Calculated properties

Crystal & Space group & Case & Functional & Energy relative to the unstrained structure [meV/atom] & Average in-plane normal stress (+ tensile, − compressive) [GPa] \\
\hline
HgCdI₄ & P-4m2 & -2.25% biaxial strain in the (001) plane & PBE+D3 & 3.028 & -0.552 \\